Simulation summary

ordered AgGa₀.₅Al₀.₅S₂ (space group I-4) by GGA-PBE (remark: doubtful: it includes the strain energy of another functional's geometry) → E_f -0.62 eV/atom
Pt2Si3C3Sn2 (space group R3m) by r²SCAN (remark: doubtful: it includes the strain energy of another functional's geometry) → E_f 0.06 eV/atom
Bi₂RuAlO₆ (bismuth ruthenium aluminum oxide) (space group R-3) by MACE-MPA-0 (machine-learned potential) → E_f -1.61 eV/atom
CuCrTiS4 (space group Ima2) by BLYP (remark: doubtful: it includes the strain energy of another functional's geometry) → E_f -1.02 eV/atom